First-principles data

[r2SCAN+rVV10] Co/Mo(110) (single adatom, 1.5% biaxial tensile strain) (remark: functionals disagree on its spin): nearest-neighbour distance to Mo at the saddle point for the most facile hop = 2.39 Å, saddle-point height over the outermost atom of the clean surface, lowest-energy hopping path = 1.89 Å, Bader charge at the transition state of the lowest-barrier hop = -0.19 e, size of the adatom's Hirshfeld spin moment at the activated state of the easiest hop = 2.01 μ_B